First-principles data

Formula  Case  Theory  Remark  Result
adsorbate-free (010) face of NiSi (Miller indices referred to the Pnma cell with b shortest)  bis(ethylcyclopentadienyl)ruthenium adsorbed on a full inhibitor layer of butanethiol (bound by BuSH → C4H9S* + H*; 4.4 per nm²), less one molecule per cell,, simulation cell cross-section 1.13 nm²  optB88-vdW//r2SCAN+rVV10  not checked against measurements; a better pose may have been missed; the reference layer relaxed to a lower form; the slab has a lower form  molecular adsorption energy (negative if bound) -0.85 eV
a-Al2O3 with a surface OH coverage of 7.2 per nm²  reaction MoCl5 → MoCl4* + Cl* at a full inhibitor layer of FC6H4NH2 (bound by FC6H4NH2 + OH* → C6H5NF* + H2O; 3.6 per nm²), supercell area 1.11 nm², p_gas = 10 Pa  transition-state theory on rev-vdW-DF2//r2SCAN+rVV10  not checked against measurements; an unconfirmed saddle; one patch of a glass that a learned potential made; the adsorbed precursor is ionized, so this holds only at about one per cell; the slab has a lower form; with estimated vibrations  lg(k/s⁻¹) for the reaction starting from the adsorbed state, 400 °C 0.6
amorphous SiO2 with 4.1 OH per nm²  Co(CO)3(NO) adsorbed on a full inhibitor layer of (dimethylamino)trimethylsilane (bound by SiMe3(NMe2) + H* → SiC3H9* + C2H7N; 2.8 per nm²), less one molecule per cell,, 1.45 nm² cell, gas at 10 Pa  transition-state theory on ωB97M-V//r2SCAN+rVV10  not checked against measurements; its electronic state is in doubt; one patch of a glass that a learned potential made; the slab has a lower form; with estimated vibrations  log10 θ_mol,eq (fractional, non-reactive) at 250 °C -7.6
dimerized Ge(100)-(2×1) surface saturated with one H atom per dimer atom  MoCl5 adsorbed, simulation cell cross-section 1.28 nm²  r2SCAN+rVV10  an electron probably moves on adsorption  μ_cell(after adsorption) − μ_cell(before adsorption), positive for the positive end outward -0.79 e Å; zero-point energy (ZPE) contribution to the adsorption energy 0.01 eV; molar entropy of adsorption (harmonic) at 250 °C and 1 bar -172 J/(mol K)